Calculated properties

formula, case, theory, remark, result
Ga on Al's site near the interface of Al2O3 on Al0.25Ga0.75N(0001), "0.9 Å into the amorphous Al2O3 from interface 2, the N face, (000-1), of Al0.25Ga0.75N against Al2O3, at a site bonded to 1 N + 3 O, Fermi level at the VBM of Al0.25Ga0.75N, against α-Ga and fcc Al", HSE06, one site in one model; a hybrid's energy for a metal is a doubtful reference; not checked against measurements, E^f (q = +1) 2.95 eV; E^f (q = 0) 2.54 eV
acac adsorbed on Al-terminated NiAl(100), acac: acetylacetonate, optB88-vdW//rev-vdW-DF2, the same calculation in rev-vdW-DF2 missed its lab check, "formation energy (gas-phase references: CH4, H2O, H2) 1.38 eV"
atomic molybdenum on the Mo(321) surface precovered with oxygen at 16.2 atoms/nm², 1.11 nm² cell, optB88-vdW//rev-vdW-DF2, the same calculation in rev-vdW-DF2 missed its lab check on clean surfaces, E_f vs. bulk Mo 1.06 eV; change in E_ads with respect to the pristine surface (positive = less strongly bound) 0.56 eV
SiF3/Rh(100) adsorption system, -, RPBE//rev-vdW-DF2, the same calculation in rev-vdW-DF2 missed its lab check, "formation energy (gas-phase references: HF, SiH4, H2) -4.09 eV"